compound & functional & remark & maximum energy along the proposed reaction path, relative to the separately adsorbed reactants [eV] \\
\hline
reaction ScBr3* + SiH3* → ScBr2* + SiH3Br* on Sc/Si-terminated ScSi(010) (axes c < a < b) & rev-vdW-DF2 & this method missed its lab check; no saddle, and the path may rise further & 2.00 \\
surface reaction NH$_{3}$_ads + I_ads → NH$_{2}$_ads + HI_ads on Al-terminated NiAl(100) & RPBE//rev-vdW-DF2 & no saddle, and the path may rise further & 2.00 \\